[r²SCAN] F interstitial at the (113) twin boundary of C54-type TiSi2, one solute per 0.72 nm² of boundary, lattice parameters ordered a < b < c (remark: not checked against measurements): E_seg at the most stable site, relative to a bulk TiSi2 interstitial site (negative = bound) = -2.58 eV
[r²SCAN] interstitial C at the metastable form of the coincidence interface of C54 TiSi2(001) with N-terminated TiN(111), solute density one per 1.38 nm², 7:19 coincidence cell, 4.2° rotation, TiN strained by -3.1% and -3.6%, cell setting with a shortest and c longest (remark: not checked against measurements; an idealized interface, with no sites tried inside the TiN; the clean interface may be only metastable): E_seg at the most stable site, relative to a bulk TiSi2 interstitial site (negative = bound) = -2.23 eV
[GGA-PBEsol] interstitial O at the coincidence interface of C54 TiSi2(001) with Ru(0001), one solute atom per 0.79 nm², matched at 1:3 surface cells, rotated by 29.9°, Ru strained by 2% and 1.4%, with a the shortest axis and c the longest (remark: not checked against measurements; an idealized interface, with no sites tried inside the Ru): E_seg at the most stable site, relative to a bulk TiSi2 interstitial site (negative = bound) = -0.57 eV